DFT results

r2SCAN predicts that the (211) orthorhombic MnMoZr surface [Imma, No. 74] has a surface energy σ of 2.34 J/m². r2SCAN gives the (121) tetragonal BeCd4Te5 surface [I-4, No. 82] a surface energy σ of 0.40 J/m². r²SCAN+rVV10 predicts that the (110) A15 IrTi3 surface has a surface energy σ of 2.45 J/m². r2SCAN gives the (10-11) rhombohedral AlSbO3 surface [R3m, No. 160] (remark: may be polar) a surface energy σ of 1.21 J/m². r²SCAN+rVV10 gives the (210) surface of Mg3ZnTe4 [P-43m] a surface energy σ of 0.57 J/m². r²SCAN+rVV10 gives the (210) orthorhombic SnCaN2 surface [Pna21, No. 33] a surface energy σ of 1.54 J/m². PBEsol gives the (010) surface of Ti3CuO [Cmcm] a surface energy σ of 2.15 J/m². r2SCAN gives the (110) orthorhombic Al2Mg5 surface [Ibam, No. 72] a surface energy σ of 0.73 J/m².